## P63mc ZnO containing 2.6×10²¹ cm⁻³ of As_Zn substitutional defects (6.25% of Zn sites), periodic array of neutral dopants, at the undoped r2SCAN lattice, a competing form, site symmetry 3m
r2SCAN results
remark: not checked against measurements
energy relative to the preferred form with site symmetry m: 0.86 eV
average first-shell distance around arsenic: 1.997 angstrom
shortest As nearest-neighbor distance: 1.888 angstrom
largest distance from As to a nearest neighbor: 2.034 angstrom
shift of As away from its nominal lattice site: 0.20 angstrom